{"compound": "PtTe", "space_group": "R-3m", "system": "+3% uniaxial strain along [1-100]", "method": "LDA", "electronic DOS in a window of about ±0.2 eV centered on the Fermi energy [states/eV per atom]": 0.496, "mean magnitude of the group velocity on the Fermi surface [10⁵ m/s]": 7.720, "E(ε) − E(0) [meV/atom]": 5.170, "axial stress under uniaxial loading (tensile positive) [GPa]": 2.430}
{"compound": "rock-salt BaS", "space_group": "#225", "method": "PBEsol", "crystal density [g cm⁻³]": 4.369, "average nearest-neighbor distance [Å]": 3.181, "unit cell dimension a [Å]": 6.362, "mean distance between the sulfur site and the 6 closest atoms [Å]": 3.181, "measured": "density = 4.3 g/cm³ (cubic, 293 K), a = 6.35 Å (rock salt, 298 K)"}